First-principles data

- Ti3Ru4Zn intermetallic (R-3m), (11-20)-oriented surface, d_slab = 8.6 Å: hybrid DFT (HSE06) (remark: doubtful: it includes the strain energy of another functional's geometry) surface energy σ 2.62 J/m2